Computed values

Formula  Space group  Theory  Result
C6H3I3  P212121  rVV10  calculated direct band gap 2.658 eV
Mn5Au  Cmmm  MACE-MPA-0 (machine-learned potential)  average volume per atom 12.9 Å³/atom
monoclinic TiWV2C4  C2/m  r2SCAN  compression modulus 321 GPa
monoclinic Cu2SiSeS2  Cc  SOGGA  average volume per atom 17.8 Å³/atom